Li2LuCl5 (I4/m) (uniaxially strained by -2.25% along [110]) was studied in DFT (r2SCAN) (remark: doubtful), where its effective mass of electrons equals 1.04 m0.
Within DFT (r2SCAN), Al2AsSb (P-4m2) is found to have an effective mass of electrons of 0.19 m0.